Calculated properties

SevenNet-l3i5 (machine-learned potential) predicts that tetragonal CaYAsS (space group P4/mmm, No. 123) has a lowest zone-center optical phonon frequency (negative if imaginary) of 94.27 cm^-1. In experiments on the (110) surface of InSb (F-43m), the electron affinity is 4.59 eV (single crystal, (110) face, photoelectric threshold minus gap). r²SCAN predicts that a (110)-oriented indium antimonide-I surface (slab thickness = 9.2 Å) has an E_vac − E_CBM of 3.8 eV.